| Formula | Symmetry | System | Functional | Share of the heat-carrying phonons' scattering that is by four-phonon collisions at 300 K by the Boltzmann equation in r2SCAN [%] | Free path beyond which half of the heat is carried at 300 K by the Boltzmann equation in r2SCAN [nm] |
|---|---|---|---|---|---|
| CuNiV2O7 | P21/c | temperature: 300 | r2SCAN | 6.9 | 39.2 |